At the PBEsol ΔSCF on r2SCAN geometries level, an added N atom (bonded to 1 Si at 1.69 Å and 1 Ta at 1.78 Å with an angle of 129°; 2.0 Å into the amorphous SiO2 from the electrode's outer plane) at interstitial N (2.0 Å into the amorphous SiO2 from the electrode's outer plane) in a stack of TaN(001)/a-SiO$_2$/TaN(001) (+4.0 O/nm²) (remark: atoms' shifts narrowly missed their lab check; one small model of the interface; atoms move off their sites) shows a N 1s BE (vs. E$_F$, calibrated to one measured line) of 396.20 eV, a N 1s core-electron binding energy (CEBE) minus its mean inside the electrode without the defect of -2.12 eV, an initial-state part of ΔE$_B$(N 1s) w.r.t. the mean E$_B$ of interior electrode sites with the defect absent of -2.58 eV and a ΔE$_B$(N 1s), final-state component, with zero at the mean line inside the electrode of the defect-free stack of 0.46 eV.
At the ωB97M-V/C-PCM//B3LYP-D4 level, the aqueous oxidation of the Si-H bond of SiF3-H by H2O2 with HF (3 further explicit waters, etchant at 1 mol/L, its parts already together, multistep oxidation) (remark: this method missed its lab check; the change with temperature is unreliable) shows a log10(k$_{Eyring}$/s⁻¹) per bond at 80 °C with 1 mol/L pre-associated etchant of -1.1.
According to r2SCAN on r2SCAN+rVV10 geometries, the reaction Ge-S + HBr → Ge-Br + H-S of one molecule with one Ge-S bond in GeS$_2$ in non-crystalline form (for one representative 2.27 Å Ge–S bond, attacked Ge coordinated by 4 S, leaving S by 2 Ge, Ge–S–Ge angle 82°) (remark: barely checked against measurements; a learned potential made the glass; probably about 0.2 eV too low, to judge by coupled cluster on molecules) has an E(TS) − E(free molecule) − E(empty glass) of 1.06 eV and a reaction barrier measured from the molecule's most stable state beside the bond of 1.09 eV.
At the HISS level, Ba on Hf's site next to interstitial H in monoclinic HfO2 [P21/c] (net spin 0 μB at charge +1 and 1 μB at charge 0) (remark: a lower electronic state was found; one charge is never the lowest (negative U); the carrier changes its orbital on the way; from an extrapolated curve; such barriers missed their lab check, and real ones can be far lower) shows a classical barrier for electron capture at charge state +1 (configuration-coordinate diagram) of 0.00 eV.
According to r2SCAN+rVV10 with HSE06 band edges, bismuth at the sulfur position (Bi$_\text{S}$) in stibnite (antimony(III) sulfide) (substitutional on Wyckoff letter c (multiplicity 4), antimony coordination number 3, mean neighbour distance 2.75 Å) (remark: spin-orbit coupling matters here, and is left out; this method missed its lab check) has a (3+/5+) charge transition level above the VBM of 0.48 eV and a (3+/5+) charge transition level below the CBM of 1.34 eV.
At the r2SCAN-D4/SMD//B3LYP-D4 level, the aqueous cleavage of the Si-O bond of Si(CH3)(OH)2-OSiH3 (a cluster model of a low-k organosilicate) by F⁻ (2 further explicit waters, etchant at 1 mol/L, associative path) (remark: this method missed its lab check) shows a free energy of the pre-reaction complex with respect to the isolated reactants at 25 °C of -3.7 kJ/mol, a ΔG$_{TS1}$ relative to the sum of the isolated reactants (Si–F bond making, T = 25 °C) of 38.0 kJ/mol, a ΔG(INT) vs. separated reactants (adduct, 25 °C) of 23.7 kJ/mol, a Gibbs free energy of TS2 (Si–O bond cleavage) relative to the separated reactants at 25 °C of 41.7 kJ/mol and a G(product complex) − G(separated reactants) at 25 °C of 4.5 kJ/mol.
According to r2SCAN+rVV10, the reaction Si-O + CH3OH → Si-OCH3 + H-O of one molecule with one Si-O bond in HfSiO$_4$ in non-crystalline form (for one 1.63 Å bond taken as typical, with O (linking 1 Si and 1 Hf at 137°) displaced from the attacked Si (4-fold coordinated by O)) (remark: this method missed its lab check on reaction energies; a learned potential made the glass; other bonds change too; the search is unsure in glasses with a metal; the attacked bond doesn't fully break) has a G(products) − G(reactants) at 25 °C with each gas at 1 bar of 1.49 eV, a G(products) − G(reactants) at 400 °C with each gas at 1 bar of 2.30 eV and a G(products) − G(reactants) at 900 °C with each gas at 1 bar of 3.36 eV.
According to r2SCAN, palladium hopping between interstitial positions in RhSi (rhodium monosilicide) [#62] (lattice parameters b < a < c) (remark: not checked against measurements) has an E$_m$ along [010] of 0.61 eV, a 3D migration barrier of 1.77 eV, a solution energy at the highest saddle point, relative to bulk Pd of 3.50 eV, an energy cost of the true interstitial over the most stable form, where it replaces a host atom on its site of 0.19 eV and a direct interstitial hopping barrier (no intermediate substitutional configuration) of 1.54 eV.
At the PBE0-D3(BJ)//ωB97X-D3(BJ) level, the reactant complex of the gas-phase abstraction MoH2(EtCp)2 + OH → MoH2(cyclo[C(CH2CH2)CHCHCHCH])(EtCp) + H2O (total electron spin 1/2) (remark: not checked against measurements) shows a H − H(separated reactants) at 298 K of -132.3 kJ/mol.
At the harmonic transition-state theory on RPBE//rev-vdW-DF2 level, the reaction MoH* → Mo* + H* on Mo/Si-terminated tetragonal MoSi2(110) shows a log10 of the forward rate coefficient in s⁻¹ at 200 °C of 10.0, a log10 of the forward rate coefficient in s⁻¹ at 300 °C of 10.5, a log10 of the forward rate coefficient in s⁻¹ at 400 °C of 10.9 and a 300 °C reverse rate constant per site at unit coverages, log10(k/s⁻¹) of 12.8.
At the binary-encounter-Bethe (BEB) theory on G0W0 levels//ωB97X-D3(BJ) level, gaseous SF2 (name: sulfur difluoride) (remark: not checked against measurements) shows a total electron ionization cross section at 12 eV of 0.189 Å², a total electron ionization cross section at 15 eV of 0.502 Å², a total electron ionization cross section at 20 eV of 1.28 Å², a total electron ionization cross section at 30 eV of 2.95 Å², a total electron ionization cross section at 50 eV of 4.64 Å² and a total electron ionization cross section at 70 eV of 5.27 Å².
At the rev-vdW-DF2 level, the reaction of adsorbed H$_2$O with adsorbed oxygen to form 2 adsorbed OH on Mo(110) carrying 8.0 preadsorbed O atoms per nm² (simulation cell of 1.12 nm² in the surface plane) (remark: the layer rearranges into a higher form than its reference, and a lower one may exist) shows a transition-state O–H bond length for the bond being broken of 1.26 Å, a H···O distance in the TS geometry (bond making) of 1.20 Å, an imaginary frequency of the transition state (magnitude, rigid slab) of 1085 1/cm, a net Bader charge of the adsorbate at the transition state of -1.09 e and a ZPE correction to the forward barrier of -0.13 eV.
According to r2SCAN, Cr-doped Rh Σ5 (210)[001] symmetric tilt grain boundary (fcc) (solute on the Rh site 1.2 Å away from the interface plane, boundary area of 0.81 nm² per solute atom) (remark: this method missed its lab check) has an E$_{seg}$ relative to a substitutional site in bulk Rh (negative if bound) of -0.08 eV.
According to binary-encounter-Bethe (BEB) theory on G0W0 levels//ωB97X-D3(BJ), gaseous MgH2 (name: magnesium dihydride) (remark: this method missed its lab check) has a maximum total electron-impact ionization cross section of 4.45 Å².
At the HSE06 ΔSCF on r2SCAN+rVV10 geometries level, an O atom (in CH3O3S; bonded to S; accepting an H bond from O; one of 2 alike) of the adsorbed product of the step OH* + MeSO3H → O3SMe* + H2O on hydroxylated β-Ga2O3(010), with 5.8 terminal OH and 5.8 bridging OH per nm² (coverage 0.73 per nm²) (remark: its lab check passed, but had no case like this; the product may have lower forms) shows a BE(O 1s) relative to E$_{vac}$ of the surface prior to adsorption (single-line experimental calibration) of 536.96 eV and a ΔE$_B$(O 1s) relative to the substrate line of 1.21 eV.
According to HSE06+D3(BJ), an O vacancy with added 2 H near the interface of amorphous HfO2 on monolayer WS2 (1.1 Å into the amorphous HfO2 from interface 1) (remark: one site in one model; the defect moves or rebonds away from this site; a lower structure may be missing; the passivant doesn't stay bonded at the defect; not checked against measurements) has an energy of the passivation reaction with H$_2$ molecules as the atom reservoir, Fermi level at the mid-gap of monolayer WS$_2$, exothermic < 0 of -1.26 eV.
At the PBEsol + defect scattering theory level, a nitrogen–vacancy defect pair (N$_\text{i}$–V$_\text{Ca}$) in CaSi$_2$ (calcium disilicide) [#166] (in a hole beside the vacant site) (remark: not checked against measurements; less reliable, as a host atom has left its site; probably only metastable against splitting into two defects) shows a direction-averaged residual resistivity per atomic percent in the dilute limit of 53.0 μΩ cm per at.%.
At the r2SCAN ΔSCF on HSE06 geometries level, an O atom (bonded to 3 Al at 1.75 to 1.87 Å; 2.9 Å from the defect's centre; 2.8 Å into the amorphous Al2O3 from the interface) at an O vacancy (charge +2; 0.8 Å into the amorphous Al2O3 from the interface) in a stack of Al2O3 on cation-terminated In0.5Ga0.5As(001) (remark: atoms' shifts narrowly missed their lab check; one small model of the interface; the alloy is an ordered stand-in; atoms move off their sites) shows an O 1s core-level shift with respect to the mean binding energy in the interior of a-Al$_2$O$_3$ without the defect of 1.05 eV.
At the HSE06 on r2SCAN geometries level, an O atom (neighbours In at 2.12 Å (which has 6 O), In at 2.14 Å (3 O), In at 2.15 Å (6 O); 2.67 Å from the defect) at an O vacancy holding two H (charge 0; as two H on metals; the missing O was bonded to 3 In; nearest metals In at 2.2 Å, In at 2.3 Å, In at 2.4 Å, In at 3.2 Å and In at 3.2 Å) in am-In$_2$O$_3$ (remark: such values missed their lab check; a learned potential made the glass) shows a ¹⁷O quadrupole coupling constant (C_Q) of 4.24 MHz and a quadrupole asymmetry parameter η of 0.71.
At the r2SCAN + a Boltzmann size-effect model level, YCoGe2 [Cmcm] ((011) top surface, current along [100], single crystal with fully diffuse surfaces) (remark: not checked against measurements; its bulk resistivity comes from a calculation that missed its lab check) shows an electrical resistivity as a 5 nm thin film at 295 K of 31.3 μΩ-cm, an electrical resistivity as a 10 nm thin film at 295 K of 24.0 μΩ-cm and an electrical resistivity as a 20 nm thin film at 295 K of 20.3 μΩ-cm.
At the HSE06 on r2SCAN geometries level, a Zn atom (bonded to 4 O; 3.66 Å from the defect) at an O vacancy holding one H (charge +1; as H on metal; the missing O was bonded to 1 Ga and 3 Zn; nearest metals Zn at 1.9 Å, Ga at 2.0 Å, Zn at 2.0 Å, Zn at 2.4 Å and Zn at 3.1 Å) in amorphous GaZnO_x (Ga/Zn = 1/5) (remark: such values missed their lab check; a learned potential made the glass) shows a ⁶⁷Zn quadrupolar coupling constant C_Q of 24.8 MHz.
According to r2SCAN+rVV10, polar orthorhombic ZrO$_2$ (space group 29) with a cation-site Sn fraction of 6.25% ((001) layer biaxially strained by 0%, one Zr$_{30}$Sn$_2$O$_{64}$ quasirandom cell, no configurational averaging) has a density of 6.119 g/cm3 and an effective polar phonon frequency ω$_{eff}$ of 303 1/cm.
According to DD-PBE0 on HSE06 geometries, Al on Sn's site next to Ga on Sn's site in rutile SnO2 [P42/mnm] (charge -1, spin 1/2, about Cs symmetry, nucleus: Sn with 6 O at 2.06 to 2.10 Å, 3.69 Å from the atom with the most spin) has a local spin population from Voronoi analysis of 0.000 electrons.
According to ωB97M-V/SMD//B3LYP-D4, the first transition state (TS1) in the aqueous reaction of H2O with SiF$_3$-NHSi(CH$_3$)$_3$ (SiCN model cluster, Si-N bond cleavage) (3 further explicit waters, in pure water, associative path; at this point: Si-O forms) has a bond order (Wiberg) of the Si–N linkage to the departing fragment of 0.87, an intrinsic atomic orbital (IAO) charge on the Si center of 2.00 e, an IAO charge on the leaving N of -1.18 e and a Wiberg bond index (WBI) for the incipient Si–O bond of 0.22.
According to PBEsol, GB diffusion of W in fcc Ir, Σ9 (221)[1$\bar{1}$0] symmetric tilt boundary (remark: the same calculation in r2SCAN missed its lab check) has an energy of substitutional W above the most favourable W configuration there of 0.00 eV, an energy of the W–vacancy complex on Ir sites above the most stable W configuration there of 1.55 eV and an energy of the W interstitial/interstitialcy relative to the lowest-energy W configuration there of 3.01 eV.
At the r2SCAN level, a free-standing (110) nanofilm (thickness 0.42 nm) of OsSi (osmium monosilicide) [#221] (number of atomic layers: 2, T: 300 K, transport axis: [1$\bar{1}$0]) (remark: not checked against measurements) shows a conductance per unit width in the ballistic limit of 6.56 G₀/nm, a Sharvin conductance per unit cross section G$_{Sh}$/A of 1.22 ×10¹⁵ S/m², a ballistic conductance per unit area normalised by its bulk value of 2.68 and a (σ/τ)/(σ/τ)_bulk at equal constant τ of 1.27.
At the r2SCAN with HSE06 band edges level, interstitial Pt in tetragonal PbTiO3 [P4mm] (with the pure elements as reservoirs) (remark: a lower state may be missing; not checked against measurements) shows a defect formation energy with E$_F$ halfway between the VBM and CBM of 2.77 eV and a most stable charge state with the Fermi level at midgap of 2 e.
According to r2SCAN + one-dimensional multiphonon theory with HSE06 coupling, carbon at the oxygen position (C$_\text{O}$) in ordered Hf$_{0.5}$Zr$_{0.5}$O$_2$ [#7] (O site, CN = 2 Hf + 2 Zr, ⟨d⟩ = 2.19 Å, M = 0 μB (q = +2) and 1 μB (q = +1), metastable geometry for q = +2) (remark: one charge is never the lowest (negative U); from an extrapolated curve; other routes probably dominate; depends on where the coupling is taken; such values missed their lab check badly, and real capture can be far faster) has a direct multiphonon-emission cross section for conduction-band electron capture at room temperature, q = +2 of 2.6e-17 cm².
At the r2SCAN level, a dangling bond on an N atom bonded to two Si, near the Si$_3$N$_4$–Si(001) interface (0.0 Å into the Si from interface 2, total charge -1, reaction: N-H + H in a bond of the channel → bare N + H2) (remark: one path at one site in one model; the bonds that change differ from those named; the end is hardly a minimum; only H's modes are counted, with one too many at the saddle; not checked against measurements) shows a zero-point energy contribution to the forward reaction barrier for hydrogen (¹H) of -0.109 eV, a zero-point correction to the forward migration or reaction barrier for ²H of -0.077 eV, a zero-point correction to the reverse barrier with hydrogen of -0.019 eV, a zero-point vibrational energy correction to the reverse activation barrier, deuterium isotope of -0.013 eV, a ΔE$_{ZPE}$ (reaction, H) of -0.091 eV and a reaction-energy shift from zero-point motion for ²H of -0.064 eV.
According to r2SCAN, erbium at the scandium position (Er$_\text{Sc}$) in cubic scandium(III) oxide [#206] (substitutional on Wyckoff letter d (multiplicity 24), surrounded by 6 oxygen atoms averaging 2.12 Å away) has a Bader charge on Er for defect charge state q = 0 of 2.15 e.
According to PBE0-D3(BJ)/SMD//B3LYP-D4, the aqueous cleavage of the Si-Si bond of SiF3-SiH2PH2 (a cluster model of phosphorus-doped silicon) by HF (explicit solvation by 3 further H2O, 1 mol dm⁻³ etchant, by an associative mechanism) (remark: this method missed its lab check; the change with temperature is unreliable) has a decadic logarithm of the Eyring–Polanyi rate per bond in s⁻¹ at 80 °C with etchant at 1 mol dm⁻³ of -5.2.
At the rev-vdW-DF2 level, the sublimation Li2(hmds)2(C4H10O)2(s) → Li2(hmds)2(C4H10O)2(g) (C4H10O has SMILES CCOCC) (molecular crystal, space group P$\bar{4}$n2, Z = 2 in the primitive cell) (remark: this method missed its lab check on differences between like compounds; probably too high, as the crystal has no thermal expansion or disorder; a very soft mode may overstate the entropy and pressure) shows a molar sublimation entropy Δ_subS_m(298 K, 1 bar) of 257 J/(mol K).